Calculated properties

Sb2Te [#129] / PBEsol+D3(BJ) / density of states within about 0.2 eV of the Fermi energy: 0.507 states/eV per atom